Calculated properties

gas-phase dissociative ionization e⁻ + GaMe(SH) → Ga(SH)⁺ + CH3 + 2 e⁻ by PBE0-D3(BJ)//ωB97X-D3(BJ) (remark: not checked against measurements) -> 0 K thermochemical threshold energy 10.01 eV
gas-phase bond fission of CoH(CO)2 yielding Co(CO)2 + H by r²SCAN-D4//ωB97X-D3(BJ) (remark: not checked against measurements; the double hybrid and the other functionals disagree) -> bond dissociation energy (BDE) at 0 K 2.19 eV